Computed values

At the HISS level, interstitial O in α-Al2O3 in R-3c (net spin 1 μB at charge +1 and 0 μB at charge 0) (remark: the carrier changes its orbital on the way; from an extrapolated curve; such barriers missed their lab check, and real ones can be far lower) shows a classical activation energy for hole capture at charge 0, from the CC diagram of 0.00 eV.
According to DD-r2SCAN, the point defect Cr(Ga) in monoclinic Ga2O3 (Ga site type: 4 × O at mean 1.84 Å, spin polarization 1 μB at q = +2 and 2 μB at q = +1, metastable minimum used for q = +1) (remark: the host also self-traps holes; from an extrapolated curve; such barriers missed their lab check, and real ones can be far lower) has a classical activation energy for hole capture at charge +1, from the CC diagram of 0.01 eV.
According to HSE06 hybrid DFT, C on O's site in alpha-quartz SiO2 in P3221 (net spin 1 μB at charge +1 and 2 μB at charge 0, in a metastable form at charge 0) (remark: one charge is never the lowest (negative U); one vibration describes it poorly; from an extrapolated curve; such barriers missed their lab check, and real ones can be far lower) has a classical electron-capture energy barrier from the crossing of the configuration-coordinate curves, initial charge +1 of 0.00 eV, an electron capture barrier from Marcus theory (initial charge state +1) of 0.01 eV and a Marcus barrier for hole capture in charge state 0 of 0.51 eV.
According to r2SCAN meta-GGA, the point defect O(i) in GaN (total spin moment of 1 μB in the -1 charge state and 0 μB in the -2 charge state, with a metastable structure in the -1 charge state) (remark: one charge is never the lowest (negative U); such barriers missed their lab check, and real ones can be far lower) has a classical electron-capture energy barrier from the crossing of the configuration-coordinate curves, initial charge -1 of 0.01 eV, an electron capture barrier from Marcus theory (initial charge state -1) of 0.03 eV and a Marcus barrier for hole capture in charge state -2 of 0.12 eV.
At the HISS level, the (Be(Al) + V(Al)) complex in AlN (N↑ − N↓ equivalent to 1 μB at q = -1 and 0 μB at q = -2) (remark: the spin is unsure; may be a broken-symmetry spin state; the pair isn't bound at some charges; from an extrapolated curve; such barriers missed their lab check, and real ones can be far lower) shows a classical activation energy for hole capture at charge -2, from the CC diagram of 1.38 eV.
At the r2SCAN meta-GGA level, interstitial H next to interstitial O in β-Si3N4 in P63/m (net spin 1 μB at charge -2 and 0 μB at charge -3, in a metastable form at charge -2) (remark: one charge is never the lowest (negative U); the pair isn't bound at some charges; the carrier changes its orbital on the way; such barriers missed their lab check, and real ones can be far lower) shows a classical electron-capture energy barrier from the crossing of the configuration-coordinate curves, initial charge -2 of 0.24 eV, an electron capture barrier from Marcus theory (initial charge state -2) of 0.48 eV and a Marcus barrier for hole capture in charge state -3 of 0.12 eV.
According to DD-r2SCAN, the (C(Si) + V(Si)) complex in Si (N↑ − N↓ equivalent to 1 μB at q = -1 and 0 μB at q = -2) (remark: the spin is unsure; a lower electronic state was found; such barriers missed their lab check, and real ones can be far lower) has a classical electron-capture energy barrier from the crossing of the configuration-coordinate curves, initial charge -1 of 0.05 eV, an electron capture barrier from Marcus theory (initial charge state -1) of 0.03 eV and a Marcus barrier for hole capture in charge state -2 of 0.49 eV.
At the HSE06 hybrid DFT level, the point defect Mg(Si) in 4H-SiC (k configuration on the Si sublattice, M(q = 0) = 2 μ_B, M(q = -1) = 1 μ_B) (remark: the carrier changes its orbital on the way; from an extrapolated curve; such barriers missed their lab check, and real ones can be far lower) shows a classical activation energy for hole capture at charge -1, from the CC diagram of 0.19 eV.